{"compound": "LiAlGeSiN₄", "space_group": "Pc", "method": "G0W0 with spin-orbit coupling", "theoretical band gap [eV]": 5.72}
{"compound": "Y₂Si₂O₇ (yttrium disilicate)", "space_group": "P2₁/m", "method": "r²SCAN", "net magnetization [Bohr magnetons per atom]": 0.00}